rev-vdW-DF2 run on Cu(CH3C(O)CHC(CH2)O)(acac) adsorbed on Al/Cu-terminated θ-CuAl2(101), acac: acetylacetonate (remark: some starts fell apart, so it may be short-lived) finished: intra-adsorbate Cu–C bond length = 2.27 Å, intra-adsorbate Cu–O bond length = 2.19 Å